Computed values

crystal; system; functional; remark; ¹³C isotropic hyperfine parameter a_iso [MHz]; ¹³C anisotropic hyperfine parameter b (A∥ = a + 2b) [MHz]; net spin within the atom's Voronoi cell [electrons]
4H-silicon carbide; Pd dopant on a Si site (PdSi), 4H polytype, charge -2, spin 1, on the hexagonal site of Si, about C3v symmetry, nucleus: C with 3 Si at 1.81 to 1.83 Å and 1 Pd at 2.09 Å, 2.09 Å from the atom with the most spin, mean of 3 alike; DD-PBE0 on HSE06 geometries; the ground state is unsure; 16.0; 10.0; 0.236
diamond (carbon); substitutional Hg impurity (HgC), charge -1, spin 1/2, about C3v symmetry, nucleus: C with 4 C at 1.52 to 1.55 Å, 2.28 Å from the atom with the most spin, mean of 3 alike; DD-PBE0 on HSE06 geometries; -; 32.3; 3.92; 0.032